First-principles data

ordered Sn₀.₂Si₀.₈C [P3m1], neutral interstitial hydrogen, pure-element reservoirs, 40-atom supercell by LDA (remark: doubtful: it includes the strain energy of another functional's geometry) -> defect formation energy 1.71 eV
TaCoSb [F-43m], neutral tantalum self-interstitial, pure-element reservoirs, 24-atom supercell by PET-MAD-S 1.6 (machine-learned potential) -> defect formation energy 3.24 eV
GeBrI [P3m1], neutral antisite iodine on the germanium sublattice, pure-element reservoirs, 27-atom supercell by rev-vdW-DF2 (remark: doubtful) -> defect formation energy 1.84 eV
Li₂MgPb [Fm-3m], neutral magnesium vacancy defect, pure-element reservoirs, 32-atom supercell by r2SCAN (remark: doubtful) -> defect formation energy -0.01 eV
HgZnSSe [R3m], neutral antisite mercury on the sulfur sublattice, pure-element reservoirs, 28-atom supercell by PBEsol -> defect formation energy 2.08 eV
AlBNP [P3m1], neutral B-on-P antisite, under -1% of biaxial strain in the (0001) plane (on the ordered crystal's own axes), 36-atom cell, from the pure elements by PBE -> defect formation energy 2.66 eV
PtNiSi [P3m1], neutral Si vacancy (next to 3 Ni and 4 Pt), 24-atom cell, from the pure elements by SevenNet-0 (machine-learned potential) -> defect formation energy 2.57 eV
L10 TiGa, neutral gallium vacancy defect, in the gallium-rich limit, using a cell of 32 atoms by PBEsol -> defect formation energy 2.55 eV
ScGe₂SbTe₅ [P3m1], neutral germanium vacancy defect (site 2 of 2), pure-element reservoirs, 36-atom supercell by LDA (remark: doubtful) -> defect formation energy 0.47 eV
Mg₆O₅S [P2/m], neutral oxygen vacancy defect (site 2 of 3), pure-element reservoirs, 24-atom supercell by PBEsol -> defect formation energy 6.60 eV
ordered ZnS₀.₅Te₀.₅ [R3m], neutral antisite zinc on the tellurium sublattice, pure-element reservoirs, 28-atom supercell by MACE-MPA-0 (machine-learned potential) -> defect formation energy 2.52 eV
ordered RuGe₀.₂₅Si₀.₇₅ [R3], neutral antisite ruthenium on the germanium sublattice, pure-element reservoirs, 32-atom supercell by PET-OMAD-S (machine-learned potential) -> defect formation energy 2.18 eV
SiO2 [I41/amd], neutral Si vacancy, 30-atom cell, Si-rich by MACE-MPA-0+D3(BJ) (machine-learned potential) -> defect formation energy 13.60 eV
InGa₅Al₂N₈ [I-4m2], neutral interstitial lithium, pure-element reservoirs, 32-atom supercell by PBEsol -> defect formation energy 1.71 eV
Pt₃Ni₅Si₈ [Cm], neutral nickel vacancy defect (site 4 of 4), pure-element reservoirs, 32-atom supercell by LDA (remark: doubtful: it includes the strain energy of another functional's geometry) -> defect formation energy 1.80 eV
MoNiP [P-62m], neutral P-on-Mo antisite, 27-atom cell, from the pure elements by PBE (remark: doubtful: it includes the strain energy of another functional's geometry) -> defect formation energy 2.29 eV
HfZrTi₂O₈ [P2], neutral oxygen vacancy defect (site 1 of 4), pure-element reservoirs, 24-atom supercell by rSCAN (remark: doubtful: it includes the strain energy of another functional's geometry) -> defect formation energy 6.30 eV
sodium indate [R-3m], neutral oxygen vacancy defect, pure-element reservoirs, 28-atom supercell by MACE-MPA-0 (machine-learned potential) -> defect formation energy 4.87 eV
Ga2NAs [R3m], neutral Cu interstitial, 28-atom cell, from the pure elements by r2SCAN (remark: doubtful: it includes the strain energy of another functional's geometry) -> defect formation energy 0.95 eV
zinc-blende gallium phosphide, neutral gallium vacancy defect, in the phosphorus-rich limit, using a cell of 32 atoms by PBE -> defect formation energy 3.50 eV
Al₄Zr₂C₅ [R-3m], neutral aluminum vacancy defect (site 1 of 2), pure-element reservoirs, 44-atom supercell by MACE-MPA-0 (machine-learned potential) -> defect formation energy 4.16 eV
NiAs-type NiTe [P63/mmc], neutral Ni vacancy, 32-atom cell, Ni-rich by r2SCAN (remark: doubtful: it includes the strain energy of another functional's geometry) -> defect formation energy -0.21 eV
mercury sulfide [P6₃mc], neutral mercury vacancy defect (site 3 of 3), in the sulfur-rich limit, using a cell of 36 atoms by PBE -> defect formation energy 2.10 eV
TiWAl₆ [C2/m], neutral aluminum vacancy defect (next to 8 Al, 3 Ti and 1 W), pure-element reservoirs, 24-atom supercell by PBE -> defect formation energy 2.08 eV
Mg3ZnO4 [P-6m2], neutral Zn-on-Mg antisite (site 1 of 2), 32-atom cell, from the pure elements by PBE -> defect formation energy 2.63 eV
MoSi3C4 [Cm], neutral Si vacancy (site 3 of 6), 32-atom cell, from the pure elements by LDA (remark: doubtful: it includes the strain energy of another functional's geometry) -> defect formation energy 5.71 eV
RbSn2AsBr2 [P-6m2], neutral Sn vacancy, 24-atom cell, from the pure elements by PBE -> defect formation energy 0.24 eV
ordered Ge₀.₃₇₅Si₀.₆₂₅ [R3m], neutral antisite silicon on the germanium sublattice (site 3 of 3), in the silicon-rich limit, using a cell of 32 atoms by PW91 (remark: doubtful: it includes the strain energy of another functional's geometry) -> defect formation energy 0.00 eV
ordered Ga₀.₅Al₀.₅N [P3m1], neutral interstitial copper, in-plane strain: +2% biaxial, plane: (0001), cell size: 32 atoms, μi = μi(pure element) by r2SCAN -> defect formation energy 6.15 eV
GeSi3O8 [Cmmm], neutral O vacancy (site 1 of 3), 24-atom cell, from the pure elements by SevenNet-l3i5 (machine-learned potential) -> defect formation energy 4.36 eV
WMoSe₂Te₂ [P3m1], neutral tungsten vacancy defect, pure-element reservoirs, 24-atom supercell by LDA (remark: doubtful: it includes the strain energy of another functional's geometry) -> defect formation energy 3.30 eV
ordered ZnS₀.₆Se₀.₄ [Cm], neutral zinc vacancy defect (site 4 of 5), pure-element reservoirs, 30-atom supercell by PBEsol -> defect formation energy 3.77 eV